{"compound": "TaNi6Zn", "space_group": "P4/mmm", "method": "HSE06", "average DOS within approximately ±0.4 eV of the Fermi level [states/eV per atom]": 0.485}
{"compound": "Ti6NiAl2", "space_group": "P-62m, hexagonal", "method": "r²SCAN+rVV10", "average DOS within approximately ±0.4 eV of the Fermi level [states/eV per atom]": 1.007}
{"compound": "Cs2Cd2AsBi", "space_group": "P4mm", "system": "Al substituting for Cd, 1 in 8", "method": "r2SCAN", "average DOS within approximately ±0.4 eV of the Fermi level [states/eV per atom]": 0.116}
{"compound": "V6Cr7", "space_group": "R-3m", "method": "mBEEF", "average DOS within approximately ±0.4 eV of the Fermi level [states/eV per atom]": 1.026}
{"compound": "RuCoAg2", "space_group": "P-3m1, trigonal", "system": "Ag-site Mg (Mg_Ag) (next to 9 Ag and 3 Ru), 6.25% Mg doping", "method": "MS-PBEl", "average DOS within approximately ±0.4 eV of the Fermi level [states/eV per atom]": 0.759, "spin polarisation in the vicinity of the Fermi level [%]": -15.63, "net spin magnetic moment per cell [μ_B]": 22.85, "largest on-site spin moment [μ_B]": 1.992}
{"compound": "LaY3Ni14", "space_group": "R3m, rhombohedral", "method": "PBEsol", "average DOS within approximately ±0.4 eV of the Fermi level [states/eV per atom]": 1.009, "spin polarisation in the vicinity of the Fermi level [%]": -15.15, "largest on-site spin moment [μ_B]": 0.293, "Y2Ni7–La2Ni7 mixing energy (R-3m endmembers as reference) [meV per atom]": 8.125}
{"compound": "Y3CTe", "space_group": "Cmcm", "system": "Ti substituting for Y (14-fold site), 1 in 18", "method": "PBEsol", "average DOS within approximately ±0.4 eV of the Fermi level [states/eV per atom]": 0.765}
{"compound": "La2NiSb", "space_group": "Pnma, orthorhombic", "method": "HSE06", "average DOS within approximately ±0.4 eV of the Fermi level [states/eV per atom]": 0.610}
{"compound": "La2AuZnSi2", "space_group": "P-6m2, hexagonal", "system": "neutral Si monovacancy (V_Si) (next to 3 Zn), periodic cell with 24 atoms", "method": "HSE06", "average DOS within approximately ±0.4 eV of the Fermi level [states/eV per atom]": 0.608}
{"compound": "Li5Tl2", "space_group": "R-3m, rhombohedral", "method": "r2SCAN", "average DOS within approximately ±0.4 eV of the Fermi level [states/eV per atom]": 0.331}
{"compound": "NiAs-type SnCu", "space_group": "P63/mmc, hexagonal", "system": "Sn-site Mn (Mn_Sn), 1 of 16 replaced", "method": "LDA", "average DOS within approximately ±0.4 eV of the Fermi level [states/eV per atom]": 0.359, "spin polarisation in the vicinity of the Fermi level [%]": -8.65, "net spin magnetic moment per cell [μ_B]": 4.428, "largest on-site spin moment [μ_B]": 3.920}
{"compound": "Hf10In3Sb3", "space_group": "P-62m, hexagonal", "system": "In-site Zn (Zn_In), 1 of 6 replaced", "method": "r2SCAN", "average DOS within approximately ±0.4 eV of the Fermi level [states/eV per atom]": 0.559}
{"compound": "PtPd9Sn2", "space_group": "P4/mmm, tetragonal", "system": "Sn-site In (In_Sn), 1 of 4 replaced", "method": "OFR2", "average DOS within approximately ±0.4 eV of the Fermi level [states/eV per atom]": 0.951}
{"compound": "CaLa2Cu4Si4", "space_group": "Immm", "method": "HSEsol", "average DOS within approximately ±0.4 eV of the Fermi level [states/eV per atom]": 0.328}
{"compound": "Sc4CuC2Sb", "space_group": "P-6m2, hexagonal", "system": "Sb-site In (In_Sb), 1 of 4 replaced", "method": "r2SCAN", "average DOS within approximately ±0.4 eV of the Fermi level [states/eV per atom]": 0.463}
{"compound": "FePt3", "space_group": "P4/mmm, tetragonal", "system": "Pt-site Pd (Pd_Pt) (site 1 of 2), 1 of 24 replaced", "method": "r2SCAN", "average DOS within approximately ±0.4 eV of the Fermi level [states/eV per atom]": 0.705, "net spin magnetic moment per cell [μ_B]": 0.000, "largest on-site spin moment [μ_B]": 3.629}
{"compound": "Sr2IrPtSi2", "space_group": "P-4m2, tetragonal", "method": "PBEsol", "average DOS within approximately ±0.4 eV of the Fermi level [states/eV per atom]": 0.398}
{"compound": "Y6GaAs2Se3", "space_group": "C2/m, monoclinic", "method": "r²SCAN+SOC", "average DOS within approximately ±0.4 eV of the Fermi level [states/eV per atom]": 0.278}
{"compound": "TiTa2W3", "space_group": "P4/mmm, tetragonal", "system": "Ta-site Mo (Mo_Ta), 1 of 8 replaced", "method": "r²SCAN+SOC", "average DOS within approximately ±0.4 eV of the Fermi level [states/eV per atom]": 0.966}
{"compound": "Pt7Ni2", "space_group": "P-31m", "system": "Co substituting for Ni, 1 in 6", "method": "r²SCAN+rVV10", "average DOS within approximately ±0.4 eV of the Fermi level [states/eV per atom]": 0.890, "spin polarisation in the vicinity of the Fermi level [%]": -27.89, "net spin magnetic moment per cell [μ_B]": 13.87, "largest on-site spin moment [μ_B]": 2.301}
{"compound": "Y2IrRh3Ge4", "space_group": "C222", "system": "Pb substituting for Ge (next to 1 Ge and 4 Rh), 1 in 12", "method": "HSE12s", "average DOS within approximately ±0.4 eV of the Fermi level [states/eV per atom]": 0.306}
{"compound": "Mn2AuC", "space_group": "P63/mmc, hexagonal", "system": "neutral Au monovacancy (V_Au), periodic cell with 32 atoms", "method": "HSE06", "average DOS within approximately ±0.4 eV of the Fermi level [states/eV per atom]": 0.349, "spin polarisation in the vicinity of the Fermi level [%]": -21.86, "net spin magnetic moment per cell [μ_B]": 50.53, "largest on-site spin moment [μ_B]": 3.306}
{"compound": "Sr2Zn4Ga3Ge", "space_group": "C222", "method": "PBEsol", "average DOS within approximately ±0.4 eV of the Fermi level [states/eV per atom]": 0.351}
{"compound": "TaMo4", "space_group": "I4/mmm, tetragonal", "system": "Mo-site Mn (Mn_Mo) (8-fold site), 1 of 20 replaced", "method": "r²SCAN+rVV10", "average DOS within approximately ±0.4 eV of the Fermi level [states/eV per atom]": 0.516, "spin polarisation in the vicinity of the Fermi level [%]": 15.80, "net spin magnetic moment per cell [μ_B]": 2.106, "largest on-site spin moment [μ_B]": 3.216}
{"compound": "CuAl2O4", "space_group": "I41/amd, tetragonal", "method": "PBEsol", "average DOS within approximately ±0.4 eV of the Fermi level [states/eV per atom]": 0.485, "spin polarisation in the vicinity of the Fermi level [%]": -70.14, "largest on-site spin moment [μ_B]": 0.632}
{"compound": "ZrNbSb", "space_group": "Pnma, orthorhombic", "method": "r²SCAN+D3(BJ)-ATM+SOC", "average DOS within approximately ±0.4 eV of the Fermi level [states/eV per atom]": 0.450}
{"compound": "Ca3Pd9B2Ge", "space_group": "P-3m1, trigonal", "method": "HSE06", "average DOS within approximately ±0.4 eV of the Fermi level [states/eV per atom]": 0.279}
{"compound": "Nb2VW", "space_group": "P4/mmm", "system": "neutral Nb vacancy, 32-atom cell", "method": "r²SCAN+SOC", "remark": "not the ground state; doubtful", "average DOS within approximately ±0.4 eV of the Fermi level [states/eV per atom]": 1.189}
{"compound": "Nb3Cr", "space_group": "Fm-3m, cubic", "system": "neutral Nb-on-Cr antisite defect (Nb_Cr), periodic cell with 32 atoms", "method": "HSE06", "average DOS within approximately ±0.4 eV of the Fermi level [states/eV per atom]": 0.961}
{"compound": "Sr8Sb5Te", "space_group": "I-4", "system": "neutral Sr vacancy (site 2 of 2), 28-atom cell", "method": "PBEsol", "average DOS within approximately ±0.4 eV of the Fermi level [states/eV per atom]": 0.639}
{"compound": "Mg2CoIrSn2", "space_group": "P-4m2, tetragonal", "method": "PBEsol", "average DOS within approximately ±0.4 eV of the Fermi level [states/eV per atom]": 0.529, "G_VRH [GPa]": 30.03, "E_Hill [GPa]": 80.85, "MgCoSn–MgIrSn mixing energy (P4/nmm endmembers as reference) [meV per atom]": 8.149, "Poisson's ratio (Hill)": 0.346}
{"compound": "Ta3W2Mo4", "space_group": "P-3m1, trigonal", "system": "Ta-site Hf (Hf_Ta) (14-fold site), 1 of 12 replaced", "method": "HSE06", "average DOS within approximately ±0.4 eV of the Fermi level [states/eV per atom]": 0.441}